Compound, Space group, Functional, Formation enthalpy [eV atom⁻¹]
Br7Cs2Mg2Rb, "I4/mmm, no. 139", r²SCAN+rVV10, -1.89
Ca2O6RhZn, "C2/m, no. 12", r2SCAN, -1.88
As2BaZn2, "P-3m1, no. 164", r2SCAN, -0.80
Ca2O6RhSb, "P21/c, no. 14", r2SCAN, -2.18
F6Rb4Zn, "R-3c, no. 167", r2SCAN, -2.84
Co2TiV, "P4/mmm, no. 123", r2SCAN, -0.27
F6InPt, "P-1, no. 2", r2SCAN, -2.02
C8H5F3N2, P32, r²SCAN+rVV10, -0.38
Pd2Au8In, C2/m, r2SCAN, -0.12
Ba3Bi4O, "P21/c, no. 14", r²SCAN+rVV10, -1.33
Bi2Cu2LaO4Se2, "I4/mmm, no. 139", r²SCAN+rVV10, -1.53
GePd8Sn2, "Immm, no. 71", r2SCAN, -0.46
C17H15BrO, "C2, no. 5", r²SCAN+rVV10, -0.04
AcEuPd4, "F-43m, no. 216", r2SCAN, -0.78
Ba4Ir3O10, "Cmce, no. 64", r2SCAN, -1.97
Cu7PSe6, P213, r2SCAN, -0.12